SrMgBeSb2 [P3m1] / r2SCAN / density: 4.43 g/cm^3 / formation energy with respect to competing phases: 114 meV atom⁻¹ / cohesive energy per atom: 3.08 eV per atom
Th3BeSi3H2 [P-62m, #189] / r2SCAN / density: 7.48 g/cm^3 / formation energy with respect to competing phases: 152 meV atom⁻¹ / cohesive energy per atom: 5.02 eV per atom / density of states at the Fermi level: 0.51 per eV per atom
K4ZnSb2 [R-3m, #166] / r²SCAN+rVV10 / density: 2.64 g/cm^3 / formation energy with respect to competing phases: 7 meV atom⁻¹ / cohesive energy per atom: 2.11 eV per atom
NaRh2O3(OH) [P2_1/m, #11] / r2SCAN / density: 6.10 g/cm^3 / cohesive energy per atom: 4.37 eV per atom
Li2SrTa2O7 [I4/mmm] / r2SCAN / density: 6.75 g/cm^3 / formation energy with respect to competing phases: -1 meV atom⁻¹ / cohesive energy per atom: 6.44 eV per atom
BiSBr [Pnma] / r²SCAN+rVV10 / density: 6.28 g/cm^3 / formation energy with respect to competing phases: 30 meV atom⁻¹ / cohesive energy per atom: 2.99 eV per atom; vs observed: density = 6.83 g/cm³ (298 K, X-ray)
NaBeP [P6_3/mmc, #194] / r²SCAN+rVV10 / density: 2.06 g/cm^3 / formation energy with respect to competing phases: -112 meV atom⁻¹ / cohesive energy per atom: 3.44 eV per atom
W2ReTcB2 [Cm] / r2SCAN / density: 15.80 g/cm^3 / formation energy with respect to competing phases: 21 meV atom⁻¹ / cohesive energy per atom: 7.32 eV per atom / density of states at the Fermi level: 0.55 per eV per atom
BiSeBr [Pnma, #62] / r²SCAN+rVV10 / density: 6.84 g/cm^3 / formation energy with respect to competing phases: -23 meV atom⁻¹ / cohesive energy per atom: 2.88 eV per atom; vs observed: density = 6.94 g/cm³ (298 K, X-ray)
Tl4PbI6 [P4/mnc, #128] / r²SCAN+rVV10 / density: 7.00 g/cm^3 / formation energy with respect to competing phases: 8 meV atom⁻¹ / cohesive energy per atom: 2.66 eV per atom; vs observed: Tl4PbI6 (Pbam): density = 6.7 g/cm³ (measured density)
Cs2K4WO6 [P-3m1, #164] / r2SCAN / density: 4.24 g/cm^3 / formation energy with respect to competing phases: 127 meV atom⁻¹ / cohesive energy per atom: 4.06 eV per atom
NaLi2AsS4 [I-42m] / r2SCAN / density: 2.37 g/cm^3 / formation energy with respect to competing phases: -14 meV atom⁻¹ / cohesive energy per atom: 3.32 eV per atom
Ti2Os3Sb2 [R3m] / r2SCAN / density: 12.65 g/cm^3 / formation energy with respect to competing phases: 131 meV atom⁻¹ / cohesive energy per atom: 5.90 eV per atom
RbMgCl3 [Pm-3m] / r²SCAN+rVV10 / density: 2.92 g/cm^3 / formation energy with respect to competing phases: -9 meV atom⁻¹ / cohesive energy per atom: 3.62 eV per atom; vs observed: RbMgCl3 (6H, P63/mmc): density = 2.77 g/cm³ (single crystal)
Hf5NiSb3 [P6_3/mcm, #193] / r²SCAN+rVV10 / density: 12.31 g/cm^3 / formation energy with respect to competing phases: -1 meV atom⁻¹ / cohesive energy per atom: 5.80 eV per atom / density of states at the Fermi level: 0.59 per eV per atom
Li2PoCl6 [P-31m, #162] / r2SCAN / density: 3.47 g/cm^3 / formation energy with respect to competing phases: 15 meV atom⁻¹ / cohesive energy per atom: 2.84 eV per atom
Al3B4N [P3m1] / r2SCAN / density: 3.09 g/cm^3 / cohesive energy per atom: 5.38 eV per atom / density of states at the Fermi level: 0.111 per eV per atom
YTcGeSi [Cmcm] / r2SCAN / density: 6.39 g/cm^3 / formation energy with respect to competing phases: 90 meV atom⁻¹ / cohesive energy per atom: 5.39 eV per atom / density of states at the Fermi level: 0.48 per eV per atom
PbCdF6 [R-3, #148] / r2SCAN / density: 5.77 g/cm^3 / formation energy with respect to competing phases: -21 meV atom⁻¹ / cohesive energy per atom: 3.39 eV per atom
Li3Pt2BC [P-6m2] / r²SCAN+rVV10 / density: 9.46 g/cm^3 / formation energy with respect to competing phases: -1 meV atom⁻¹ / cohesive energy per atom: 4.98 eV per atom / density of states at the Fermi level: 0.18 per eV per atom
CsAlSi2O6 [C222_1, #20] / r2SCAN / density: 3.15 g/cm^3 / cohesive energy per atom: 6.09 eV per atom; vs observed: CsAlSi2O6 (pollucite, Ia-3d): density = 2.9 g/cm³ (natural mineral, specific gravity)
defect chalcopyrite HgAl2S4 / r2SCAN / density: 3.98 g/cm^3 / formation energy with respect to competing phases: -34 meV atom⁻¹; vs observed: density = 4.11 g/cm³ (tetragonal, chalcopyrite type, X-ray density)
Sr4CdZnP4 [P21/m] / r2SCAN / density: 4.13 g/cm^3 / cohesive energy per atom: 3.40 eV per atom
CsRbPd2Te4 [R-3m, #166] / r²SCAN+rVV10 / density: 6.22 g/cm^3 / formation energy with respect to competing phases: 203 meV atom⁻¹ / cohesive energy per atom: 3.11 eV per atom / density of states at the Fermi level: 0.74 per eV per atom